{"compound": "Sc2TiCo5B2", "space_group": "P4/mbm, no. 127", "method": "r²SCAN+rVV10", "formation energy [eV per atom]": -0.48}
{"compound": "half-Heusler ErNiBi", "system": "temperature: 300", "method": "Boltzmann equation in the hybrid HSE06", "direction-averaged lattice thermal conductivity κ_lat at room temperature from the HSE06 phonon BTE [W/(m·K)]": 11.74, "HSE06 Boltzmann-transport lattice thermal conductivity κl along the poorest-conducting direction at room temperature [W/(m·K)]": 11.74, "HSE06 Boltzmann-transport lattice thermal conductivity anisotropy (highest/lowest direction) at room temperature": 1.00, "average phonon linewidth as a percentage of frequency at room temperature from a BTE calculation at the HSE06 level [%]": 0.72, "HSE06 BTE fraction of phonon thermal conductivity arising from intermode tunneling at room temperature [%]": 0.51}
{"compound": "MgMo2O4", "space_group": "Fd-3m, no. 227", "method": "r²SCAN+U with the gap of HSE06, with independent particles", "Im(ñ) of the film at 248 nm": 0.32, "real part of the film's complex refractive index at 248 nm": 2.31}
{"compound": "Ag6MgS4", "space_group": "P42/nmc", "method": "HSE", "calculated band-gap energy [eV]": 1.41}